Calculated properties

formula, system, theory, remark, harmonic normal-mode frequency [cm⁻¹]
α-cristobalite SiO2(101) slab bearing 4.9 single silanols (≡Si-OH) per square nanometer of surface, "gain peak (mostly the antisymmetric C-H stretch of CH3 bonded to N; the higher in wavenumber of 2 such) in the infrared difference spectrum (after less before, reacting groups only, field normal to the surface, 20 cm-1 line width) of the step Al-O-H* + Hf(NMe2)4 → Al-O-Hf(NMe2)3* + HNMe2 (earlier: AlMe3 monomer binds at O-H and loses Me as CH4, then H2O replaces the grafted group's Me with OH, releasing CH4 (twice)), supercell cross-section 1.6 nm²", r2SCAN+rVV10, such values missed their lab check in r2SCAN+rVV10; the product may have lower forms, 3029